Simulation summary

formula & space group & case & method & cell volume per atom [Å3/atom] \\
\hline
TaNbV$_3$ & Cm & pressure: 12 GPa & HSE12s & 14 \\
Ge$_3$Se$_4$O$_2$ & P1 & - & hybrid DFT (HSE06) & 23 \\
In$_7$Sb$_2$ & P$\bar{3}$1m & - & DFT (r2SCAN) & 27 \\
ZrTa2Rh9 & P-3m1 & -1% uniaxial strain along [11-20] & PET-OMat-S (machine-learned potential) & 15 \\